gas-phase abstraction reaction of TaF₅ with SiH₃ to give TaF₄ and SiH₃F by PW6B95-D3(BJ)//ωB97X-D3(BJ) (remark: the same calculation in ωB97M-V missed its lab check on activation energies; strong spin-orbit coupling is left out) → 298 K activation enthalpy for the doublet channel measured from the separated-reactant asymptote -1.5 kJ mol⁻¹
gas-phase reaction AlMe3 + H2O → AlMe2(OH) + CH4 by CCSD(T)//PBE0-D3(BJ) (remark: not checked against measurements; the reactants first form a complex; the barrier from the reactants' complex may be much higher) → enthalpy of activation at 298 K (one step, relative to separated reactants) -8.8 kJ mol⁻¹
gas-phase ligand-exchange reaction SiH₂I₂ + SiH₂Cl₂ → SiHClI₂ + SiH₃Cl by CCSD(T)//ωB97X-D3(BJ) (remark: not checked against measurements; its basis overbinds saddles with such heavy atoms, so the barrier is probably too low) → 298 K activation enthalpy for the singlet channel measured from the separated-reactant asymptote 177.7 kJ mol⁻¹
gas-phase reaction Zr(nPr)Cl3 → ZrHCl3 + propene by ωB97M-V//PBE0-D3(BJ) (remark: not checked against measurements; the saddle lies below the separated products) → one-step enthalpic barrier at 298 K 105.7 kJ mol⁻¹, single-step Gibbs free energy barrier at 298 K and 1 bar 109 kJ mol⁻¹, single-step Gibbs free energy barrier at 500 K and 1 bar 111 kJ mol⁻¹, single-step Gibbs free energy barrier at 700 K and 1 bar 113 kJ mol⁻¹
gas-phase reaction V(OEt)4 → V(OH)(OEt)3 + C2H4 by ωB97M-V//PBE0-D3(BJ) (remark: not checked against measurements) → one-step enthalpic barrier at 298 K 258.7 kJ mol⁻¹, single-step Gibbs free energy barrier at 298 K and 1 bar 258 kJ mol⁻¹, single-step Gibbs free energy barrier at 500 K and 1 bar 257 kJ mol⁻¹, single-step Gibbs free energy barrier at 700 K and 1 bar 256 kJ mol⁻¹
the gas-phase reaction SiCl4 + H2O → SiCl3(OH) + HCl by PBE0-D3(BJ) (remark: not checked against measurements; the barrier from the reactants' complex may be much higher) → enthalpy of activation at 298 K (one step, relative to separated reactants) 81.1 kJ mol⁻¹, ΔS‡ (298 K, 1 bar), one step, relative to separated reactants -135 J/(mol K)
the gas-phase reaction ZrBr4 + H2O → ZrBr3(OH) + HBr by PBE0-D3(BJ) (remark: not checked against measurements; the saddle lies below the separated products; the barrier from the reactants' complex may be much higher) → enthalpy of activation at 298 K (one step, relative to separated reactants) 19.0 kJ mol⁻¹, ΔS‡ (298 K, 1 bar), one step, relative to separated reactants -128 J/(mol K)
the gas-phase abstraction WOF4 + CH3 → WOF3 + CH3F by r²SCAN-D4//ωB97X-D3(BJ) (remark: the same calculation in ωB97M-V missed its lab check on activation energies; the saddle lies below the separated products; strong spin-orbit coupling is left out) → 298 K activation enthalpy for the doublet channel measured from the separated-reactant asymptote 72.0 kJ mol⁻¹
gas-phase reaction SnMe3(NHtBu) → SnMe3(NH2) + Me2C=CH2 by r²SCAN-D4//PBE0-D3(BJ) (remark: not checked against measurements) → one-step enthalpic barrier at 298 K 254.0 kJ mol⁻¹
gas-phase reaction Ge(NEt2)4 → Ge(NHEt)(NEt2)3 + C2H4 by ωB97M-V//PBE0-D3(BJ) (remark: not checked against measurements) → one-step enthalpic barrier at 298 K 268.7 kJ mol⁻¹, single-step Gibbs free energy barrier at 298 K and 1 bar 270 kJ mol⁻¹, single-step Gibbs free energy barrier at 500 K and 1 bar 271 kJ mol⁻¹, single-step Gibbs free energy barrier at 700 K and 1 bar 271 kJ mol⁻¹
gas-phase reaction ZnH(SH) → Zn + H2S by PBE0-D3(BJ) (remark: not checked against measurements) → one-step enthalpic barrier at 298 K 259.3 kJ mol⁻¹, activation entropy ΔS‡ at T = 298 K and p = 1 bar for a single step 10 J/(mol K)
gas-phase reaction Ta(NtBu)(OiPr)3 → Ta(NtBu)(OH)(OiPr)2 + propene by ωB97M(2)//PBE0-D3(BJ) (remark: not checked against measurements) → one-step enthalpic barrier at 298 K 255.2 kJ mol⁻¹
gas-phase reaction SnMe3(OiPr) → SnMe3(OH) + propene by ωB97M(2)//PBE0-D3(BJ) (remark: not checked against measurements) → one-step enthalpic barrier at 298 K 255.9 kJ mol⁻¹
gas-phase reaction Ga(OtBu) → Ga(OH) + Me2C=CH2 by PBE0-D3(BJ) (remark: not checked against measurements) → one-step enthalpic barrier at 298 K 248.0 kJ mol⁻¹, activation entropy ΔS‡ at T = 298 K and p = 1 bar for a single step 2 J/(mol K)
the gas-phase reaction MoBr5 + SiH4 → MoHBr4 + SiH3Br by ωB97M-V//PBE0-D3(BJ) (remark: not checked against measurements) → enthalpy of activation at 298 K (one step, relative to separated reactants) 49.0 kJ mol⁻¹, ΔG‡ (298 K, 1 bar), one step, relative to separated reactants 94 kJ mol⁻¹, ΔG‡ (500 K, 1 bar), one step, relative to separated reactants 126 kJ mol⁻¹, ΔG‡ (700 K, 1 bar), one step, relative to separated reactants 158 kJ mol⁻¹
gas-phase silylation reaction WCl₅ + SiH₄ → W(SiH₃)Cl₄ + HCl by r²SCAN-D4//ωB97X-D3(BJ) (remark: not checked against measurements; strong spin-orbit coupling is left out) → 298 K activation enthalpy for the doublet channel measured from the separated-reactant asymptote 100.4 kJ mol⁻¹